First-principles data

Sr3ZrSe5 in C2/m | DFT-r2SCAN | mass density 4.32 g cm⁻³ | energy above the convex hull of competing phases 31 meV/atom | cohesive energy per atom 4.71 eV/atom
NaTlBr2F2 in R-3m | DFT-r2SCAN | ΔEf -1.59 eV/atom